crystal & space group & case & functional & remark & result \\
\hline
NbMo2Pt & Ama2 & - & r2SCAN+SOC & - & theoretical band gap 0.0 eV \\
Ir-Pt compound IrPt3 & Pm-3m & neutral interstitial H (H_i), simulation box of 32 atoms & BEEF-vdW & - & density of states within about 0.4 eV of the Fermi level 1.389 states/eV per atom \\
1T-ZrTe2 & P-3m1 & Li replacing Zr (LiZr), 1 out of 9 & rVV10 & - & density of states within about 0.4 eV of the Fermi level 0.380 states/eV per atom \\
Mn-Pt-Zn compound Mn2Pt5Zn & Pbam & (100) face, 13.6-Å-thick slab & r2SCAN & - & density of states within about 0.2 eV of the Fermi level 0.522 states/eV per atom; spin polarisation near the Fermi level 0.79 %; largest spin moment on one atom 4.341 μB \\
La2RhAs2 (lanthanum rhodium arsenide) & P63/mmc & (11-20) face, 8.5-Å-thick slab & rev-vdW-DF2 & - & work function 3.7 eV \\
MnFeSi2 (manganese iron silicide) & P4/mmm & neutral Fe vacancy (VFe), 32-atom simulation cell, with respect to the elemental phases & PET-OMat-S (machine-learned potential) & - & formation energy 1.7 eV \\
Ge6Si5C3 & Cm & P replacing C (PC) (next to 4 Ge), 1 out of 6 & HSE06 & - & density of states within about 0.4 eV of the Fermi level 0.104 states/eV per atom \\
Ir-Co compound Ir3Co4 & R-3m & - & PBEsol & - & lowest optical phonon at the zone centre (negative if imaginary) 50.76 cm⁻¹ \\
SnPbGe4Si10 & Amm2 & - & HSE06 & - & onset of strong absorption (10 per μm) 2.461 eV; reflectance at 589 nm 37.58 %; refractive index at 589 nm 4.165; extinction coefficient at 589 nm 0.100; refractive index at 193 nm 1.209; extinction coefficient at 193 nm 2.838 \\
BaCu2Sb2Se6 & P-1 & - & r2SCAN & - & mean electron effective mass 0.41 electron masses \\
LiBaAs (lithium barium arsenide) & P-6m2 & Sr replacing Ba (SrBa), 1 out of 8 & DD-RSH-CAM & - & theoretical widest gap near the Fermi level 1.333 eV; theoretical gap between filled and empty levels 1.333 eV \\
La-Zn-Al-In compound La4Zn4AlIn3 & Pm & - & WC & doubtful: it includes the strain energy of another functional's geometry & formation energy -0.4 eV per atom \\
Ca3CrN3 (calcium chromium nitride) & Cmcm & (001) face, 12.5-Å-thick slab & r2SCAN & - & electron affinity 2.8 eV \\
Ni3AuInBi & P3m1 & (11-20) surface, 8.8 Å film & AM05 & - & density of states within about 0.2 eV of the Fermi level 0.745 states/eV per atom \\
Fe-Pd compound FePd3 & I4/mmm & - & PET-OMat-S (machine-learned potential) & without LO-TO splitting & highest zone-center phonon frequency 205 cm⁻¹ \\
Mg4SeTe3 & R3m & (11-20) face, 11.2-Å-thick slab & PET-MAD-S 1.6 (machine-learned potential) & - & surface energy 0.4 J/m² \\
Zn3Si2GeC3S3 & P31m & - & HSE06 & doubtful: it includes the strain energy of another functional's geometry & energy of mixing from ZnGeCS and ZnSiCS in the P3m1 structure -5.033 meV/atom \\
Sr-Ca-Zn compound SrCa2Zn2 & Cmmm & (100) face, 4.4-Å-thick slab & r2SCAN+SOC & - & density of states within about 0.2 eV of the Fermi level 0.847 states/eV per atom \\
Nb3GaC (niobium gallium carbide) & Cmcm & neutral Ga vacancy (VGa), 30-atom simulation cell, with respect to the elemental phases & r2SCAN & - & formation energy 3.3 eV \\
Hf4Ru5Sn & P4/mmm & (110) surface, 9.1 Å film & HSE06 & - & work function 4.5 eV \\
Ca-Pd-Cu-Ga compound CaPdCuGa & R3m & neutral Pd-on-Ca antisite (PdCa), 32-atom simulation cell, with respect to the elemental phases & r2SCAN & - & formation energy 2.1 eV \\
Cu2AlBSe4 & I-4 & Pb substituting for B, 1 in 4 & GAM & - & theoretical widest gap near the Fermi level 0.536 eV; theoretical gap between filled and empty levels 0.000 eV \\
Ti-Rh-Pt-Zn compound TiRhPtZn & I-4m2 & (100) face, 10.0-Å-thick slab & vdW-DF2 & doubtful: it includes the strain energy of another functional's geometry & surface energy 1.5 J/m² \\
MoW3O12 (molybdenum tungsten oxide) & Cm & - & HSE06 & doubtful: it includes the strain energy of another functional's geometry & energy of mixing from MoO3 and WO3 in the P21/m structure 0.877 meV/atom \\